Relaxed structures from a DFT study of these cases:
- a regular Si-Si bond with added N near the interface of SiO2 on Si(001)
- a regular Si-Si bond near the interface of SiO2 on Si(001)

They can include metastable forms and reference structures, such as a clean host or a free molecule. Learned potentials proposed many of the starting structures, and made any amorphous part.

A periodic cell (H6NO86Si166, charge +1), relaxed in HSE06:
259
Lattice="12.1738 0 0 0 12.1738 0 -0.3008 0.1299 29.8115" pbc="T T T"
O 1.016 8.377 0.013
O 3.835 1.451 0.22
Si 9.422 11.331 0.158
Si 7.091 7.246 0.256
Si 2.488 9.023 0.429
O 10.319 10.014 0.41
N 8.392 6.159 0.465
Si 2.302 0.957 0.577
Si 4.375 5.711 0.577
Si 11.819 7.678 0.633
Si 5.296 2.035 0.684
Si 11.98 3.911 0.717
Si 7.11 10.843 0.661
Si 9.661 3.181 0.864
O 10.087 0.21 1.172
Si 2.357 11.04 1.704
Si 8.611 5.01 1.809
Si 3.482 7.43 1.867
Si 7.104 8.866 1.924
Si 10.902 9.436 1.86
Si 6.113 0.271 1.994
Si 1.189 2.49 1.968
Si 4.876 3.904 1.979
Si -0.007 5.875 1.987
Si 9.776 1.387 2.28
Si 0.508 10.461 3.126
Si 6.749 4.471 3.228
Si 5.303 8.104 3.242
Si 4.193 11.645 3.168
Si 2.998 3.253 3.28
Si 10.293 5.601 3.344
Si 1.771 6.698 3.296
Si 9.043 9.137 3.28
Si 7.862 0.783 3.452
Si 11.667 1.863 3.491
Si 3.584 1.323 4.543
Si 1.122 8.619 4.536
Si 6.047 6.268 4.586
Si 4.763 9.891 4.643
Si 8.461 11.014 4.647
Si 7.271 2.654 4.693
Si 10.917 3.753 4.691
Si 2.41 4.979 4.727
Si 9.663 7.39 4.714
Si -0.011 12.15 4.714
Si 1.818 0.677 5.996
Si 5.4 1.948 5.95
Si 0.558 4.373 6.039
Si 4.261 5.599 6.003
Si 7.829 6.801 6.036
Si 11.523 8.032 5.996
Si 2.936 9.223 5.962
Si 6.623 10.431 6.001
Si 10.284 11.61 6.025
Si 9.096 3.159 6.057
Si 6.025 0.115 7.326
Si 1.159 2.51 7.347
Si 3.601 7.414 7.346
Si 9.68 1.291 7.361
Si 4.814 3.745 7.351
Si 8.454 4.972 7.398
Si -0.052 6.201 7.37
Si 7.231 8.62 7.393
Si 10.893 9.812 7.402
Si 2.384 11.035 7.364
Si 7.845 0.697 8.709
Si 11.507 1.91 8.712
Si 2.985 3.132 8.702
Si 6.626 4.328 8.738
Si 10.296 5.578 8.729
Si 1.783 6.781 8.715
Si 5.413 7.994 8.745
Si 0.552 10.451 8.732
Si 4.21 11.645 8.705
Si 9.064 9.199 8.759
Si -0.065 0.106 10.089
Si 3.582 1.3 10.061
Si 7.248 2.51 10.093
Si 10.912 3.739 10.08
Si 2.392 4.946 10.076
Si 6.004 6.143 10.11
Si 9.656 7.353 10.114
Si 1.148 8.6 10.059
Si 4.809 9.829 10.078
Si 8.451 11.054 10.078
Si 1.763 0.706 11.448
Si 5.405 1.89 11.424
Si 9.079 3.143 11.443
Si 0.589 4.314 11.438
Si 11.503 7.968 11.424
Si 2.973 9.185 11.406
Si 6.625 10.445 11.434
Si 10.275 11.676 11.434
Si 4.185 5.533 11.491
Si 7.834 6.715 11.484
Si 7.197 8.588 12.748
Si 10.846 9.804 12.73
Si 2.345 11 12.733
Si 6.005 0.09 12.805
Si 9.693 1.342 12.808
Si 4.811 3.675 12.831
Si -0.018 6.137 12.773
Si 3.545 7.384 12.818
Si 1.203 2.522 12.864
Si 8.456 4.894 12.896
Si 7.837 0.78 14.141
Si 5.389 8.002 14.127
Si 8.998 9.235 14.072
Si 0.514 10.349 14.052
Si 4.148 11.583 14.102
Si 11.517 1.944 14.192
Si 10.375 5.537 14.15
Si 1.75 6.723 14.216
Si 3.055 3.043 14.275
Si 6.587 4.242 14.258
Si 9.716 7.429 15.373
Si 8.38 11.089 15.403
Si -0.092 12.173 15.375
Si 5.983 6.183 15.455
Si 1.061 8.565 15.524
Si 4.781 9.801 15.506
Si 3.59 1.118 15.609
Si 10.95 3.756 15.624
Si 2.497 4.925 15.592
Si 7.151 2.408 15.739
Si 7.954 6.604 16.605
Si 6.449 10.93 16.739
Si 10.296 11.451 16.683
Si 1.774 0.097 16.774
Si 11.244 8.468 16.828
Si 2.848 9.354 16.788
Si 8.908 3.574 16.855
Si 5.534 1.033 16.984
Si 0.703 4.344 16.963
Si 4.317 5.581 16.984
O 8.319 5.086 17.093
O 10.756 9.969 17.201
O 2.347 10.825 17.282
H 4.805 4.346 17.665
O 0.459 5.754 17.738
H 10.059 0.151 17.861
O 7.852 7.64 17.858
O 3.093 8.417 18.125
O 6.882 10.155 18.134
O 1.226 0.722 18.174
O 1.082 3.3 18.157
O 11.29 7.826 18.324
O 9.258 3.105 18.386
Si 4.157 7.292 18.634
Si 7.031 8.674 18.772
Si 11.676 6.374 18.878
O 5.549 8.062 18.942
Si 1.568 2.034 19.029
O 10.367 5.455 19.022
Si 4.591 1.249 19.205
O 3.177 2.082 19.241
Si 9.67 4.119 19.587
O 4.34 11.926 19.832
O 3.736 6.713 20.122
O 5.598 2.054 20.186
O 7.828 8.791 20.167
O 0.269 6.503 20.269
O 0.75 1.936 20.424
O 8.375 4.571 20.41
O 10.737 3.372 20.509
H 2.184 10.826 20.598
O 6.059 5.679 20.805
O 10.55 0.824 21.113
O 7.935 1.335 21.102
H 2.468 7.817 21.09
Si 3.47 11.316 21.086
Si 11.508 2.137 21.172
O 8.78 11.042 21.162
Si 4.703 6.331 21.391
Si 6.504 1.944 21.516
Si 7.249 4.845 21.503
Si 8.133 9.611 21.519
Si 9.096 0.36 21.655
Si 0.559 6.992 21.768
O 1.854 7.946 21.819
O 4.235 10.123 21.873
O 3.253 0.352 22.148
O 6.707 3.44 22.093
O 5.059 7.664 22.225
O 3.997 5.218 22.325
O 6.749 9.761 22.322
O 11.512 7.837 22.378
O 9.155 8.849 22.487
O 0.732 5.626 22.628
O 5.769 1.038 22.652
O 11.749 2.52 22.729
Si 5.283 9.201 22.665
O 7.78 5.732 22.752
Si 4.23 1.109 23.18
O 3.813 2.663 23.168
O 9.949 4.409 23.206
O 9.02 0.464 23.271
Si 10.316 8.201 23.368
Si 3.851 4.208 23.578
Si 8.954 5.512 23.83
Si 10.989 3.369 23.874
O 9.736 6.886 24.11
Si 1.036 5.255 24.159
O 2.452 4.521 24.31
O 5.164 9.29 24.294
O 10.83 9.189 24.546
O 4.086 0.391 24.632
Si 9.783 0.802 24.635
O 11.215 12.246 24.588
O -0.097 4.227 24.716
O 5.039 4.431 24.669
O 10.101 2.382 24.809
O 1.079 6.641 24.985
O 1.567 11.783 25.116
O 8.386 4.97 25.233
O 4.859 6.933 25.269
Si 5.49 8.377 25.583
Si 0.104 12.017 25.763
Si 3.003 12.178 25.765
O 8.902 0.23 25.866
Si 4.991 5.461 25.912
O 7.096 8.312 25.937
Si 11.031 9.254 26.148
Si 1.16 7.309 26.446
O 2.31 8.446 26.506
O 11.727 10.677 26.539
O 0.24 1.216 26.657
O 2.835 1.296 26.732
Si 7.827 4.912 26.72
O -0.243 8.049 26.72
O 3.38 10.928 26.708
O 3.75 5.057 26.84
O 6.342 5.533 26.798
O 9.564 8.997 26.83
O 4.841 8.89 26.977
Si 7.987 9.004 27.083
O 7.613 3.394 27.185
O 7.521 10.537 27.232
Si 3.341 9.425 27.273
Si 8.268 11.993 27.276
Si 1.513 1.844 27.488
O 1.42 6.106 27.502
O 1.731 3.462 27.635
O 8.877 5.732 27.682
O 7.209 0.917 27.785
Si 2.474 4.907 27.803
Si 7.321 2.404 28.415
O 9.397 11.887 28.426
O 7.828 8.017 28.528
O 1.273 1.165 28.937
Si 9.003 6.76 28.913
O 3.032 9.396 28.858
H -0.091 4.314 29.129
O 5.926 2.625 29.213
O 10.46 7.336 29.223
O 3.054 5.177 29.295
H 5.996 10.712 29.258
O 8.593 2.616 29.385
O 5.415 6.609 29.685

A periodic cell (H6NO86Si166, net moment 1 μB), relaxed in HSE06:
259
Lattice="12.1738 0 0 0 12.1738 0 -0.3008 0.1299 29.8115" pbc="T T T"
O 1.003 8.35 0.027
Si 9.413 11.275 0.149
O 3.846 1.407 0.214
Si 2.479 8.988 0.435
O 10.357 9.997 0.425
N 8.387 6.161 0.462
Si 2.304 0.934 0.565
Si 4.251 5.598 0.641
Si 11.796 7.65 0.639
Si 7.116 10.736 0.636
Si 5.309 1.976 0.701
Si 12.011 3.896 0.737
Si 9.7 3.156 0.838
Si 6.856 6.746 0.951
O 10.04 0.175 1.17
Si 2.341 11.013 1.706
Si 8.672 4.994 1.771
Si 3.458 7.399 1.902
Si 10.885 9.403 1.885
Si 6.123 0.187 1.976
Si 1.196 2.456 1.982
Si 4.841 3.825 2.02
Si -0.01 5.862 2.012
Si 7.062 8.804 1.972
Si 9.752 1.363 2.265
Si 0.492 10.437 3.141
Si 6.753 4.52 3.159
Si 4.182 11.62 3.172
Si 2.983 3.2 3.331
Si 1.751 6.689 3.332
Si 5.262 8.114 3.301
Si 9.005 9.12 3.299
Si 10.291 5.578 3.366
Si 7.841 0.766 3.453
Si 11.648 1.832 3.485
Si 3.573 1.279 4.575
Si 6.027 6.256 4.588
Si 1.101 8.605 4.567
Si 7.239 2.657 4.666
Si 10.906 3.722 4.699
Si 2.398 4.957 4.746
Si 9.644 7.373 4.727
Si 4.71 9.889 4.685
Si 8.444 11.001 4.658
Si -0.029 12.13 4.724
Si 1.798 0.646 6.017
Si 5.397 1.927 5.959
Si 9.069 3.131 6.048
Si 4.255 5.571 6.016
Si 7.808 6.778 6.044
Si 11.498 8.013 6.015
Si 2.901 9.213 6.003
Si 6.6 10.418 6.011
Si 10.264 11.594 6.038
Si 0.543 4.348 6.051
Si 6.012 0.099 7.342
Si 9.664 1.278 7.368
Si 1.147 2.488 7.362
Si 4.801 3.719 7.363
Si 8.44 4.948 7.398
Si -0.068 6.179 7.381
Si 3.587 7.391 7.358
Si 7.214 8.603 7.397
Si 10.873 9.797 7.417
Si 2.354 11.018 7.402
Si 7.833 0.681 8.721
Si 11.49 1.894 8.723
Si 2.973 3.111 8.716
Si 6.615 4.309 8.745
Si 10.278 5.558 8.737
Si 1.768 6.76 8.725
Si 4.196 11.63 8.721
Si 5.4 7.977 8.754
Si 9.043 9.181 8.768
Si 0.524 10.434 8.759
Si -0.085 0.093 10.107
Si 3.57 1.284 10.076
Si 7.239 2.495 10.102
Si 10.899 3.725 10.091
Si 2.38 4.928 10.088
Si 5.994 6.127 10.116
Si 9.641 7.336 10.122
Si 1.133 8.58 10.073
Si 4.797 9.812 10.09
Si 8.436 11.036 10.089
Si 5.397 1.876 11.433
Si 0.576 4.301 11.45
Si 11.488 7.95 11.436
Si 2.959 9.171 11.416
Si 6.613 10.429 11.447
Si 10.257 11.658 11.447
Si 1.749 0.691 11.459
Si 9.067 3.13 11.454
Si 4.175 5.52 11.499
Si 7.821 6.702 11.494
Si 10.836 9.789 12.744
Si 2.333 10.987 12.743
Si 5.997 0.078 12.815
Si 9.678 1.325 12.813
Si 4.807 3.663 12.836
Si -0.029 6.123 12.786
Si 3.536 7.373 12.827
Si 7.189 8.574 12.764
Si 1.191 2.508 12.874
Si 8.446 4.885 12.907
Si 5.378 7.994 14.14
Si 8.993 9.219 14.09
Si 0.506 10.337 14.064
Si 4.139 11.573 14.11
Si 7.827 0.77 14.152
Si 11.503 1.921 14.194
Si 10.364 5.526 14.164
Si 1.742 6.714 14.225
Si 3.052 3.03 14.275
Si 6.578 4.237 14.269
Si 9.717 7.419 15.399
Si 8.373 11.08 15.414
Si -0.098 12.162 15.39
Si 5.974 6.178 15.471
Si 1.057 8.557 15.537
Si 4.771 9.796 15.519
Si 3.587 1.111 15.613
Si 10.933 3.729 15.621
Si 2.5 4.911 15.588
Si 7.144 2.403 15.746
Si 7.946 6.604 16.622
Si 6.441 10.93 16.747
Si 10.287 11.442 16.697
Si 1.772 0.099 16.784
Si 2.84 9.354 16.804
Si 8.896 3.57 16.868
Si 0.692 4.324 16.929
Si 11.249 8.465 16.853
Si 5.529 1.035 16.991
Si 4.307 5.579 16.999
O 8.307 5.082 17.102
O 10.745 9.962 17.222
O 2.334 10.824 17.299
O 0.411 5.763 17.633
H 4.795 4.345 17.683
H 10.047 0.15 17.869
O 7.847 7.638 17.877
O 3.087 8.418 18.141
O 6.873 10.156 18.142
O 1.239 0.747 18.179
O 1.073 3.328 18.165
O 9.243 3.116 18.403
O 11.326 7.835 18.356
Si 4.152 7.293 18.651
Si 11.701 6.354 18.844
Si 7.027 8.679 18.788
Si 1.576 2.064 19.032
O 10.373 5.467 19.009
O 5.545 8.064 18.951
Si 4.596 1.282 19.212
O 3.186 2.123 19.238
Si 9.671 4.139 19.592
O 4.33 11.964 19.838
O 3.736 6.713 20.138
O 5.612 2.081 20.187
O 0.388 6.386 20.186
O 7.829 8.816 20.177
O 0.765 1.961 20.43
O 8.392 4.612 20.426
O 10.748 3.391 20.497
H 2.167 10.906 20.634
O 6.074 5.707 20.811
O 10.572 0.847 21.12
O 7.971 1.397 21.085
H 2.447 7.889 21.102
Si 3.475 11.355 21.104
Si 11.521 2.166 21.176
O 8.753 11.093 21.153
Si 4.713 6.344 21.405
Si 6.532 1.981 21.511
Si 7.265 4.884 21.522
Si 8.133 9.651 21.525
Si 9.108 0.401 21.657
Si 0.563 6.934 21.688
O 1.774 7.992 21.78
O 4.235 10.126 21.831
O 6.72 3.474 22.097
O 3.308 0.372 22.193
O 5.058 7.685 22.224
O 11.396 7.673 22.164
O 4.024 5.229 22.347
O 6.748 9.779 22.328
O 9.185 8.926 22.484
O 5.826 1.055 22.645
O 0.797 5.615 22.599
O 11.758 2.581 22.721
Si 5.275 9.225 22.662
O 7.78 5.772 22.772
Si 4.301 1.127 23.212
O 3.883 2.679 23.198
O 9.955 4.478 23.217
O 9.031 0.512 23.269
Si 10.366 8.193 23.271
Si 3.885 4.226 23.61
Si 10.999 3.433 23.868
Si 8.954 5.571 23.863
Si 1.073 5.277 24.145
O 9.736 6.955 24.105
O 2.469 4.513 24.317
O 11.12 9.156 24.331
O 5.112 9.331 24.277
O 11.267 0.146 24.509
Si 9.826 0.857 24.621
O 4.195 0.413 24.668
O -0.081 4.28 24.708
O 5.047 4.474 24.715
O 10.121 2.439 24.796
O 1.124 6.672 24.946
O 1.656 11.904 24.997
O 8.393 5.03 25.263
O 4.844 6.981 25.272
Si 5.496 8.427 25.568
Si 0.188 12.073 25.654
O 7.106 8.38 25.821
Si 3.058 12.212 25.758
O 8.995 0.3 25.877
Si 4.985 5.524 25.947
Si 11.142 9.304 25.948
Si 1.157 7.327 26.42
O 9.607 9.223 26.416
O 11.881 10.692 26.378
O 2.318 8.447 26.51
O 0.289 1.231 26.607
O -0.25 8.077 26.648
O 2.883 1.318 26.738
O 3.322 10.943 26.71
Si 7.817 4.968 26.759
O 6.338 5.606 26.813
O 3.744 5.12 26.882
Si 8.089 9.075 26.914
O 4.846 8.947 26.958
O 7.541 10.591 27.1
O 7.56 3.441 27.187
Si 8.302 12.013 27.247
Si 3.339 9.436 27.278
Si 1.539 1.855 27.469
O 1.379 6.113 27.47
O 1.72 3.473 27.581
O 8.854 5.747 27.735
O 7.246 0.944 27.755
Si 2.436 4.924 27.798
O 8.113 8.198 28.293
Si 7.335 2.42 28.407
O 9.399 11.849 28.425
O 1.282 1.185 28.92
Si 8.919 6.896 28.89
O 3.019 9.386 28.863
H -0.044 4.31 29.157
H 6.006 10.633 29.228
O 5.957 2.592 29.252
O 8.636 2.63 29.341
O 2.922 5.135 29.327
O 10.445 7.31 29.26
O 5.326 6.399 29.776

A periodic cell (H6NO86Si166, net moment 1 μB), relaxed in HSE06:
259
Lattice="12.1738 0 0 0 12.1738 0 -0.3008 0.1299 29.8115" pbc="T T T"
O 5.767 5.775 0.012
O 0.987 8.345 0.019
Si 9.401 11.331 0.102
O 3.827 1.358 0.218
Si 2.481 8.957 0.416
Si 2.272 0.919 0.537
N 7.922 7.524 0.515
O 10.378 10.099 0.477
Si 4.261 5.402 0.633
Si 7.147 10.749 0.58
Si 5.283 1.914 0.739
Si 11.745 7.733 0.663
Si 11.927 3.911 0.761
Si 9.613 3.22 0.915
O 10.005 0.297 1.06
Si 6.939 6.24 1.071
Si 7.444 8.738 1.714
Si 2.357 10.983 1.694
Si 3.519 7.297 1.786
Si 10.94 9.496 1.927
Si 6.117 0.114 1.981
Si 1.117 2.411 1.968
Si 12.084 5.888 1.983
Si 4.753 3.683 2.132
Si 8.368 4.751 2.118
Si 9.713 1.369 2.265
Si 5.552 7.822 2.972
Si 0.553 10.437 3.17
Si 4.204 11.506 3.164
Si 1.771 6.631 3.262
Si 9.098 9.129 3.341
Si 2.891 3.07 3.378
Si 10.215 5.537 3.373
Si 7.838 0.665 3.461
Si 11.609 1.779 3.495
Si 6.604 4.148 3.492
Si 1.141 8.542 4.536
Si 4.855 9.662 4.503
Si 3.554 1.15 4.598
Si 6.038 6.125 4.614
Si 10.878 3.682 4.703
Si 2.366 4.9 4.729
Si 9.655 7.335 4.743
Si 8.462 10.949 4.697
Si -0.027 12.097 4.751
Si 7.2 2.391 4.864
Si 3.001 9.112 5.907
Si 4.223 5.516 6.018
Si 11.532 7.956 6.005
Si 6.595 10.32 5.985
Si 1.795 0.572 6.051
Si 5.32 1.77 6.066
Si 9.074 3.055 6.094
Si 0.524 4.298 6.057
Si 7.815 6.713 6.052
Si 10.278 11.544 6.064
Si 9.682 1.214 7.409
Si 1.151 2.439 7.37
Si 4.785 3.659 7.371
Si 8.44 4.89 7.415
Si -0.069 6.128 7.392
Si 3.58 7.332 7.362
Si 7.213 8.534 7.4
Si 10.888 9.731 7.416
Si 2.397 10.906 7.358
Si 5.983 12.129 7.389
Si 7.824 0.611 8.726
Si 11.505 1.844 8.747
Si 2.964 3.069 8.733
Si 6.605 4.256 8.75
Si 10.278 5.51 8.749
Si 1.763 6.714 8.737
Si 0.554 10.36 8.738
Si 5.394 7.919 8.758
Si 9.047 9.125 8.765
Si 4.173 11.536 8.758
Si 3.564 1.23 10.08
Si 7.233 2.439 10.101
Si 10.902 3.681 10.103
Si 2.375 4.887 10.104
Si 5.988 6.076 10.124
Si 9.638 7.29 10.133
Si 1.127 8.527 10.089
Si 4.789 9.737 10.121
Si 8.441 10.978 10.094
Si -0.058 12.203 10.097
Si 5.39 1.836 11.436
Si 2.946 9.122 11.438
Si 10.269 11.613 11.438
Si 1.746 0.654 11.472
Si 9.061 3.091 11.454
Si 0.569 4.269 11.466
Si 4.169 5.484 11.512
Si 7.813 6.665 11.5
Si 11.479 7.912 11.454
Si 6.613 10.386 11.456
Si 9.682 1.286 12.805
Si 4.801 3.627 12.842
Si -0.039 6.087 12.808
Si 3.525 7.334 12.845
Si 7.187 8.538 12.776
Si 10.837 9.76 12.755
Si 2.333 10.954 12.753
Si 5.996 12.218 12.819
Si 1.18 2.477 12.886
Si 8.44 4.851 12.909
Si 7.827 0.753 14.149
Si 5.364 7.98 14.147
Si 8.989 9.198 14.098
Si 0.503 10.323 14.078
Si 4.134 11.554 14.115
Si 11.486 1.897 14.206
Si 10.346 5.496 14.182
Si 1.732 6.689 14.243
Si 3.042 3.009 14.281
Si 6.571 4.222 14.272
Si 9.722 7.405 15.411
Si 8.364 11.066 15.415
Si -0.099 12.149 15.409
Si 5.966 6.169 15.471
Si 1.056 8.545 15.545
Si 4.764 9.786 15.528
Si 3.579 1.095 15.616
Si 10.9 3.697 15.645
Si 2.493 4.89 15.6
Si 7.143 2.395 15.747
Si 7.933 6.621 16.621
Si 6.428 10.94 16.745
Si 10.274 11.435 16.699
Si 1.77 0.098 16.809
Si 2.833 9.351 16.813
Si 8.858 3.578 16.915
Si 0.663 4.312 16.916
Si 11.253 8.465 16.862
Si 5.524 1.051 16.985
Si 4.305 5.571 17.004
O 8.27 5.094 17.094
O 10.728 9.956 17.226
O 2.32 10.816 17.317
O 0.347 5.758 17.587
H 4.801 4.345 17.696
H 10.029 0.145 17.87
O 7.845 7.663 17.873
O 3.084 8.413 18.148
O 6.858 10.18 18.145
O 1.267 0.762 18.208
O 1.037 3.34 18.171
O 11.36 7.859 18.373
O 9.131 3.185 18.483
Si 4.159 7.295 18.648
Si 11.68 6.355 18.825
Si 7.026 8.703 18.786
O 5.549 8.074 18.948
Si 1.58 2.099 19.044
O 10.31 5.532 18.99
Si 4.599 1.359 19.199
O 3.19 2.203 19.226
Si 9.64 4.216 19.636
O 4.313 12.046 19.817
O 3.756 6.709 20.133
O 5.615 2.154 20.181
O 0.398 6.315 20.151
O 7.832 8.872 20.169
O 10.793 3.467 20.441
O 0.786 2.007 20.454
O 8.468 4.711 20.608
H 2.125 11.032 20.616
O 6.134 5.787 20.88
O 10.579 0.934 21.121
O 7.988 1.509 21.068
H 2.387 7.964 21.057
O 8.709 11.198 21.122
Si 3.454 11.431 21.073
Si 11.531 2.254 21.171
Si 4.731 6.388 21.41
Si 6.535 2.05 21.505
Si 8.118 9.742 21.5
Si 9.106 0.493 21.638
Si 0.52 6.947 21.626
Si 7.281 4.954 21.653
O 1.677 8.066 21.696
O 4.212 10.159 21.717
O 11.292 7.625 22.022
O 6.699 3.526 22.137
O 3.333 0.406 22.211
O 5.029 7.749 22.21
O 4.04 5.263 22.337
O 6.728 9.838 22.303
O 9.206 9.065 22.455
O 5.852 1.086 22.622
O 0.793 5.699 22.614
Si 5.239 9.299 22.601
O 11.724 2.74 22.7
O 7.689 5.794 22.982
Si 4.338 1.162 23.216
O 3.924 2.715 23.204
Si 10.382 8.261 23.176
O 9.038 0.603 23.252
O 9.897 4.624 23.376
Si 3.893 4.264 23.599
Si 10.994 3.563 23.887
Si 8.915 5.723 24.042
O 9.705 7.121 24.104
O 11.306 9.172 24.15
Si 1.09 5.346 24.151
O 5.005 9.461 24.201
O 2.462 4.538 24.274
O 11.322 0.247 24.4
Si 9.886 0.962 24.568
O 4.251 0.466 24.683
O -0.066 4.367 24.731
O 5.02 4.553 24.73
O 10.153 2.533 24.79
O 1.707 12.008 24.923
O 1.159 6.712 24.992
O 4.761 7.093 25.152
Si 5.417 8.536 25.469
O 8.463 5.371 25.556
Si 0.228 12.147 25.556
Si 3.081 0.112 25.745
O 7.04 8.536 25.651
Si 11.163 9.394 25.755
O 9.126 0.469 25.874
Si 4.878 5.666 25.897
O 9.568 9.495 25.971
O -0.239 10.743 26.238
Si 1.077 7.391 26.451
O 2.221 8.528 26.547
O 0.295 1.268 26.557
O 11.816 8.143 26.567
Si 8.081 9.377 26.571
O 2.889 1.396 26.718
O 3.271 11.015 26.716
O 3.607 5.283 26.803
O 6.18 5.831 26.814
O 7.463 10.862 26.75
O 4.787 9.008 26.885
Si 7.676 5.272 26.972
Si 8.299 12.185 27.153
Si 3.292 9.499 27.264
Si 1.524 1.908 27.431
O 7.461 3.727 27.358
O 1.646 3.534 27.508
O 1.288 6.197 27.545
O 7.291 1.154 27.66
Si 2.356 4.979 27.771
O 8.263 8.714 28.018
O 8.412 6.094 28.169
Si 7.301 2.562 28.449
O 9.328 11.828 28.351
O 1.276 1.233 28.884
O 3.019 9.422 28.856
Si 8.684 7.497 28.977
H -0.161 4.238 29.155
H 6.062 10.63 29.155
O 5.924 2.585 29.312
O 2.928 5.014 29.286
O 8.602 2.711 29.387
O 10.265 7.537 29.364
